First-principles data

Compound & Symmetry & Case & Functional & Remark & Result & experimental value \\
\hline
monoclinic WSSe & Cm, no. 8 & two-dimensional crystal, N = 2 layers & PBE+D3(BJ) & - & reciprocal of the direction-averaged inverse hole effective mass 0.880 m₀ & - \\
monoclinic Ag2InGaO4 & P2/m, no. 10 & neutral In on the Ga site, 32-atom supercell & PBE0@PBE & doubtful & calculated largest Eg near the Fermi energy 2.334 eV; calculated HOMO-LUMO gap 2.334 eV & - \\
GaP & - & S atom occupying a P lattice site, site fraction 1/16 & PBEsol & - & substitution energy E_sub 0.65 eV & - \\
orthorhombic V2RhCoGe2 & Pmn2_1, no. 31 & (100) surface, slab thickness = 5.6 Å & PBEsol & - & surface energy σ 2.20 J/m² & - \\
orthorhombic HfGeO4 & Cmmm, no. 65 & (100) surface, slab thickness = 13.1 Å & HSE06@PBE & - & calculated bandgap 2.65 eV & - \\
orthorhombic TaTi3Si4 & Pmmm, no. 47 & - & PET-OMat-S (machine-learned potential) & - & volume 15.0 A^3/atom & - \\
cubic PdSe2 & Pa-3, no. 205 & neutral missing Se atom, Se-rich environment, 24 atoms per supercell & PBEsol & doubtful: it includes the strain energy of another functional's geometry & E_f 1.48 eV & - \\
orthorhombic Fe2Cu4PtNi & Amm2, no. 38 & - & r2SCAN & - & near-Fermi-level density of states (DOS, window half-width ≈ 0.4 eV) 0.586 states/eV per atom; spin polarization near the Fermi level -54.76 %; largest single-site spin moment (m_max) 3.213 μ_B; excess enthalpy over a mechanical mixture of P-6m2 Fe6PtNi and P-6m2 Cu6PtNi 26.36 meV/atom & - \\
rhombohedral ordered PbSe0.5Te0.5 & R-3m, no. 166 & (11-20) surface, slab thickness = 9.0 Å & r2SCAN & doubtful: it includes the strain energy of another functional's geometry & surface energy σ 0.30 J/m² & - \\
cubic ScPdZnAl & F-43m, no. 216 & - & PBE & without LO-TO splitting & highest-frequency Γ mode without LO–TO splitting 251 1/cm & - \\
trigonal CaCl2 & P-3m1, no. 164 & - & PBE+D3(BJ) & - & unit-cell parameter a 4.078 Å; cell length c 5.733 Å; ρ_calc 2.232 g/cm3; mean NN distance 2.741 Å; average distance d_avg from Ca to the 6 nearest atoms 2.741 Å & CaCl2 (Pnnm): density = 2.16 g/cm³ (298 K) \\
monoclinic Te2GeO6 & P2_1/c, no. 14 & (010) surface, slab thickness = 10.3 Å & PBEsol+D3(BJ) & doubtful: it includes the strain energy of another functional's geometry & surface energy σ 0.96 J/m² & - \\
fcc Ti & - & (110) surface, slab thickness = 10.0 Å & CHGNet 0.3.0 (machine-learned potential) & - & surface energy σ 0.99 J/m² & Ti (phase not stated): mean surface energy = 1.7 J/m² (high temperature, printed temperature unit doubtful) \\
trigonal ordered Hg0.5Zn0.5Se & P3m1, no. 156 & Sb atom occupying a Se lattice site (next to 3 Hg and 1 Zn), site fraction 1/16 & HSE06 & doubtful & net spin magnetic moment per cell 0.014 μ_B; largest single-site spin moment (m_max) 0.003 μ_B & - \\
orthorhombic Hf3MoN2 & Amm2, no. 38 & - & PBE & - & volume 14.6 A^3/atom & - \\
tetragonal FeCoNi & I4mm, no. 107 & (100) surface, slab thickness = 3.7 Å & PBEsol & - & near-Fermi-level density of states (DOS, window half-width ≈ 0.2 eV) 1.198 states/eV per atom; spin polarization near the Fermi level -72.46 %; largest single-site spin moment (m_max) 2.728 μ_B & - \\